Calculated properties

We ran r2SCAN on Sr2AlGeP(010) surface in P21/m, monoclinic (slab thickness = 8.5 Å) and found that its surface energy is 0.70 J/m2.
We ran PBEsol on the (110) surface of SrHN in I4mm (10.6 Å film) and found that its surface energy is 0.24 J/m2.
We ran WC on the (110) surface of Ir4RhAl5 in P4/mmm (8.5 Å film) (remark: doubtful: it includes the strain energy of another functional's geometry) and found that its surface energy is 2.10 J/m2.
We ran HSE06 on Rb2KAs(0001) surface in P63/mmc, hexagonal (slab thickness = 10.7 Å) and found that its surface energy is 0.15 J/m2.
When the (100) surface of AgZn2BO4 in I-42m (9.5 Å film) is calculated with PBEsol, the surface energy is 1.44 J/m2.
We ran LDA on Y2ZnIn(110) surface in P4/mmm, tetragonal (slab thickness = 10.1 Å) (remark: doubtful: it includes the strain energy of another functional's geometry) and found that its surface energy is 1.24 J/m2.
When the (100) surface of MgNb2S4 in Pnnm (14.3 Å film) is calculated with r2SCAN+SOC (remark: doubtful: it includes the strain energy of another functional's geometry), the surface energy is 1.60 J/m2.
When the (010) surface of Hf3BSe3 in P21/m (8.9 Å film) is calculated with BEEF-vdW (remark: doubtful: it includes the strain energy of another functional's geometry), the surface energy is 1.37 J/m2.
We ran r2SCAN+D3(BJ) on Pt4Si(100) surface in P4/nmm, tetragonal (slab thickness = 5.9 Å) and found that its surface energy is 2.31 J/m2.
When Sc3NiZn2(101) surface in P4/mmm, tetragonal (slab thickness = 12.3 Å) is calculated with SG4 (remark: doubtful: it includes the strain energy of another functional's geometry), the surface energy is 1.65 J/m2.
We ran HSE06 on the (100) surface of CaNiSb2 in P4/nmm (10.8 Å film) (remark: doubtful: it includes the strain energy of another functional's geometry) and found that its surface energy is 0.76 J/m2.
When a (001) slab of CsI2Br (cesium bromodiiodide) in Pnma, orthorhombic (slab thickness = 4.8 Å) is calculated with PBEsol, the surface energy is 0.10 J/m2.